Computed values

With LAK on r2SCAN geometries, we obtain for a Ga atom (bonded to 5 O at 1.89 to 2.09 Å) in amorphous InGaZnO4 quenched at 270 K/ps (defect-free, melt-quenched sample 4) (remark: such values missed their lab check; a learned potential made the glass) a ⁷¹Ga quadrupolar coupling constant C_Q of 16.0 MHz.